| crystal | space group | method | result |
|---|---|---|---|
| In2AsN | Cm | PET-OMAD-S (machine-learned potential) | enthalpy of formation -0.01 eV/atom |
| MnCuGa2 | P4/mmm | DFT (PBEsol) | crystallographic density D_x 8.281 g/cm^3; average nearest-neighbor distance 2.601 Å; a 2.685 Å; c 7.177 Å; average of the 8 shortest interatomic distances from the Cu site 2.633 Å |